The reaction Hf(MeCp)2Me2 → C14H19Hf* + H* (by C-H scission; Hf(MeCp)2Me2 = dimethylbis(methylcyclopentadienyl)hafnium) on bare TiSi<sub>2</sub>(001) in the C54 phase (1.57 nm² cell) was studied in r²SCAN+rVV10 (remark: this method missed its lab check on barriers; includes a rearrangement of the surface; the slab has a lower form), where its activation barrier relative to the adsorbed state equals 0.93 eV.
H2O adsorbed on a full inhibitor layer of pyridine (bound by pyridine → C5H4N* + H*; 2.0 per nm²) on amorphous MoO<sub>3</sub> with 4.1 OH/nm² (model of the native oxide on Mo) (1.46 nm² cell) was studied in transition-state theory on optB88-vdW//r²SCAN+rVV10 (remark: r2SCAN+rVV10 missed its lab check on layers' densities and losses; a structure isn't fully relaxed; its electronic state is in doubt; one patch of a glass that a learned potential made), where its Arrhenius parameter E<sub>a</sub> of molecular desorption at 250 °C equals 0.41 eV, its lg(k<sub>des</sub>/s⁻¹), molecular desorption, T = 150 °C equals 10.8, its lg(k<sub>des</sub>/s⁻¹), molecular desorption, T = 250 °C equals 11.8, its lg(k<sub>des</sub>/s⁻¹), molecular desorption, T = 350 °C equals 12.4 and its lg(k<sub>des</sub>/s⁻¹), molecular desorption, T = 450 °C equals 12.8.
HfCl4 adsorbed on a full inhibitor layer of aniline (bound by aniline → C6H6N* + H*; 2.7 per nm²) on bare amorphous Al2O3 (1.11 nm² cell) was studied in r²SCAN+rVV10 (remark: not checked against measurements; one patch of a glass that a learned potential made), where its molecular ΔE<sub>ads</sub> (negative for binding) equals -1.24 eV.
Within r²SCAN+rVV10, the reaction O-[C10H23Si]* + Hf(NMe2)4 → O-Hf(NMe2)3* + [C10H23Si]NMe2 (Hf(NMe2)4 = tetrakis(dimethylamido)hafnium) at a full inhibitor layer of (dimethylamino)dimethyl(octyl)silane (bound by SiMe2(nOct)(NMe2) + H* → SiC10H23* + C2H7N; 2.8 per nm²), less one molecule per cell, on OH-terminated amorphous SiO<sub>2</sub> (4.1 OH nm⁻²) (1.45 nm² cell) (remark: an unconfirmed saddle; one patch of a glass that a learned potential made; the reference layer relaxed to a lower form; the slab has a lower form) is found to have a d<sub>TS</sub>(Si–N), reacting atoms of 2.51 Å, a d<sub>TS</sub>(Hf–O), reacting atoms of 3.77 Å, a d<sub>TS</sub>(Si–O), reacting atoms of 1.77 Å and a d<sub>TS</sub>(Hf–N), reacting atoms of 2.20 Å.
The reaction [C6H6N]* + Ru(cymene)(chd) → [C6H6N]Ru(cymene)* + chd (Ru(cymene)(chd) = (1,3-cyclohexadiene)(p-cymene)ruthenium) at a full inhibitor layer of aniline (bound by aniline → C6H6N* + ½ H2; 4.5 per nm²), less one molecule per cell, on bare TiN(100) surface (1.78 nm² cell, gas at 10 Pa) was studied in transition-state theory on optB88-vdW//r²SCAN+rVV10 (remark: not checked against measurements; a spectator ligand has slipped on or left its metal; an unconfirmed saddle; its electronic state is in doubt; with estimated vibrations), where its log₁₀ of the net reaction rate per surface site (s⁻¹) at 150 °C, side reactions ignored equals -20.5, its log₁₀ of the net reaction rate per surface site (s⁻¹) at 250 °C, side reactions ignored equals -17.0 and its log₁₀ of the net reaction rate per surface site (s⁻¹) at 350 °C, side reactions ignored equals -14.6.
The reaction O-[C6H11]* + MoO2Cl2 → O-MoOCl2(O[C6H11])* at a full inhibitor layer of 3-hexyne (bound by hexyne + H* → C6H11*; 2.8 per nm²), less one molecule per cell, on wurtzite CoO(0001) with 5.7 bridging OH per nm² (a model of cobalt's native oxide) (1.40 nm² cell) was studied in rev-vdW-DF2//r²SCAN+rVV10 (remark: not checked against measurements; other bonds change too; this method nearly closes the oxide's gap), where its energy of the adsorbed products relative to the separated reactants equals -1.51 eV.
Within optB88-vdW//r²SCAN+rVV10, bis(ethylcyclopentadienyl)ruthenium adsorbed on bare Rh(111) surface (0.99 nm² cell) (remark: not checked against measurements; crowded by its periodic images; its electronic state is in doubt; r2SCAN+rVV10's magnetism here may be an artefact; the adsorbed molecule has a nearly broken bond) is found to have a molecular ΔE<sub>ads</sub> (negative for binding) of -2.27 eV.
The reaction Ru(EtCp)2 → C14H17Ru* + H* (by C-H scission; Ru(EtCp)2 = bis(ethylcyclopentadienyl)ruthenium) at a full inhibitor layer of 1,2,4-triazole (bound by triazole → C2H2N3* + ½ H2; 5.4 per nm²), less one molecule per cell, on bare Cu(111) surface (1.48 nm² cell) was studied in r²SCAN+rVV10 (remark: an unconfirmed saddle; the inhibitors move aside, over an unknown barrier), where its q<sub>B</sub>(reacting Cu, TS) from Bader charge analysis equals 0.23 e, its q<sub>B</sub>(reacting C, TS) from Bader charge analysis equals -0.21 e and its q<sub>B</sub>(reacting H, TS) from Bader charge analysis equals -0.15 e.
Within transition-state theory on HSE06-D3(BJ)//r²SCAN+rVV10, the reaction O-H* + HfCl4 → O-HfCl3* + HCl at a full inhibitor layer of acetic acid (bound by AcOH + OH* → C2H3O2* + H2O; 4.5 per nm²), less one molecule per cell, on hydroxylated monoclinic ZrO<sub>2</sub>(-111) with 4.5 bridging OH nm⁻² (1.33 nm² cell, gas at 10 Pa) (remark: not checked against measurements; with estimated vibrations) is found to have a log₁₀ of the net reaction rate per surface site (s⁻¹) at 150 °C, side reactions ignored of 1.7, a log₁₀ of the net reaction rate per surface site (s⁻¹) at 250 °C, side reactions ignored of 3.9 and a log₁₀ of the net reaction rate per surface site (s⁻¹) at 350 °C, side reactions ignored of 4.1.
Within HSE06-D3(BJ)//r²SCAN+rVV10, tetrakis(dimethylamido)hafnium adsorbed on a full inhibitor layer of (dimethylamino)trimethylsilane (bound by SiMe3(NMe2) + H* → SiC3H9* + C2H7N; 3.3 per nm²) on Si<sub>0.5</sub>Ge<sub>0.5</sub>(100) terminated with OH on the Si atom and H on the Ge atom of every dimer, on alternate sides of the row (1.22 nm² cell) (remark: not checked against measurements; one random arrangement of the alloy) is found to have a molecular ΔE<sub>ads</sub> (negative for binding) of -0.62 eV.
Within transition-state theory on r²SCAN+rVV10, the reaction Ru(EtCp)2 → Ru(EtCp)* + EtCp* (Ru(EtCp)2 = bis(ethylcyclopentadienyl)ruthenium) at a full inhibitor layer of acetic acid (bound by AcOH → C2H3O2* + ½ H2; 6.8 per nm²), less one molecule per cell, on bare Co(0001) surface (1.47 nm² cell, gas at 10 Pa) (remark: not checked against measurements; from a constrained structure, not a true saddle; the inhibitors move aside, over an unknown barrier; with estimated vibrations) is found to have a log10 of the first-order rate constant for reaction of the adsorbed species, in s⁻¹, at 250 °C of -29.1.
The reaction Mo(NMe2)3* + H2 → MoH(NMe2)2* + HNMe2 on AlN(0001), with NH2 on three in four of the top Al atoms and NH3 on the rest, carrying the product of N-H* + Mo(NMe2)4 → N-Mo(NMe2)3* + HNMe2 (1.00 nm² cell) was studied in r²SCAN+rVV10 (remark: the polar slab has an unscreened field; the precursor's own reaction is doubtful; the reference surface relaxed to a lower form), where its bond distance of the new Mo-H bond in the final state equals 1.78 Å.
Within transition-state theory on HSE06-D3(BJ)//r²SCAN+rVV10, trimethylindium adsorbed on a full inhibitor layer of (dimethylamino)trimethylsilane (bound by SiMe3(NMe2) + H* → SiC3H9* + C2H7N; 2.5 per nm²) on OH-terminated amorphous HfO<sub>2</sub> (6.7 OH nm⁻²) (1.19 nm² cell, gas at 10 Pa) (remark: not checked against measurements; one patch of a glass that a learned potential made; with estimated vibrations) is found to have a log10 θ<sub>eq</sub> of the intact molecule at 250 °C, neglecting reactions of -9.0.
Within r²SCAN+rVV10, the reaction N-H* + Ru(tmm)(CO)3 → N-Ru(CO)3(tmm·H)* (Ru(tmm)(CO)3 = tricarbonyl(trimethylenemethane)ruthenium) at a full inhibitor layer of pinacolborane (bound by HBpin + H* → BC6H12O2* + H2; 1.7 per nm²), less one molecule per cell, on amorphous Si3N4 with 4.3 NH2 and 4.3 NH per nm² (1.16 nm² cell) (remark: not checked against measurements; its edge-sharing tetrahedra may be unusually reactive; one patch of a glass that a learned potential made; the slab has a lower form) is found to have an apparent barrier (transition state vs. separated reactants) of 0.33 eV, an activation barrier relative to the adsorbed state of 1.12 eV, a shift of the transition-state energy by the inhibitor, inhibited less uninhibited surface, each at its best site of -0.05 eV and an energy of the adsorbed products relative to the separated reactants of -0.19 eV.
Within transition-state theory on r²SCAN+rVV10 (no better than guessing on published processes), the initial uptake of tricarbonyl(trimethylenemethane)ruthenium with no inhibitor on bare Ru(0001) versus α-cristobalite SiO2(101) with 4.9 OCH3 per nm² (precursor at 10 Pa) (remark: this method missed its lab check on sticking probabilities; first steps on ideal surfaces, not a film's selectivity; this approach missed its lab check on selectivity; uptake on Ru(0001) may be too high) is found to have a log10 of the uptake rate on Ru(0001) over that on methoxylated cristobalite (150 °C) of 20.3, a log10 of the uptake rate on Ru(0001) over that on methoxylated cristobalite (250 °C) of 17.2 and a log10 of the uptake rate on Ru(0001) over that on methoxylated cristobalite (350 °C) of 15.1.
The reaction HfCl4 → HfCl3* + Cl* at a full inhibitor layer of butanoic acid (bound by nPrCOOH → C4H7O* + O* + ½ H2; 4.0 per nm²) on bare W(110) surface (1.48 nm² cell, gas at 10 Pa) was studied in transition-state theory on r²SCAN+rVV10 (remark: not checked against measurements; a lower path may exist; from a constrained structure, not a true saddle; the inhibitors move aside, over an unknown barrier; the top may be a constrained point on the way into the layer; with estimated vibrations), where its log10(A / s⁻¹) for the reaction from the adsorbed state at 250 °C equals 13.9.